{"compound": "gaseous RhCl(PF3)2", "system": "partial pressure 10 Pa in 100 Pa of N2", "method": "PBE0-D3(BJ)", "remark": "not checked against measurements", "log10 of the thermodynamic equilibrium fraction of formula units found as monomers at T = 100 °C": -9.5, "log10 of the thermodynamic equilibrium fraction of formula units found as monomers at T = 200 °C": -5.9, "log10 of the thermodynamic equilibrium fraction of formula units found as monomers at T = 400 °C": -1.9}
{"compound": "CHCHCCHCHCHCO(ads) → CHCHCCHCHCHC(ads) + O(ads) on the Rh(100) surface", "method": "r2SCAN+rVV10//rev-vdW-DF2", "remark": "the same calculation in rev-vdW-DF2 missed its lab check", "activation energy from the adsorbed reactant [eV]": 1.61}